DFT results

Compound & Case & Functional & Remark & Result \\
\hline
a-Si$_{3}$N$_{4}$ with 4.3 NH$_{2}$/nm² and 4.3 NH/nm² & reaction Mo(CO)6 → MoC6O6(NH2)* (in which the surface's Si-N bond parts, with what it took from the surface in brackets) at a full inhibitor layer of methanesulfonic acid (bound by MeSO3H + NH2* → CH3SO3* + NH3; 3.4 per nm²), A = 1.16 nm² per cell & r²SCAN+rVV10 & not checked against measurements; an unconfirmed saddle; its edge-sharing tetrahedra may be unusually reactive; one patch of a glass that a learned potential made; the slab has a lower form & E$_{TS}$ − E(separated reactants) 1.71 eV; reaction barrier from the adsorbed state 2.38 eV; TS energy on the inhibited surface relative to that on the uninhibited surface, each at its best site 0.71 eV \\
rs-MgO (16-f.u. supercell, 2 Mg replaced with Sr) & one quasi-random cell, stress-free, space group Fmmm, pseudocubic axes a ≤ b ≤ c & r²SCAN+rVV10 & not checked against measurements & a 4.341 angstrom; cell length b 4.341 angstrom; lattice parameter c 4.348 angstrom; volume per f.u. 20.48 Å3; largest absolute difference between a cell angle and 90° 0.5 degrees \\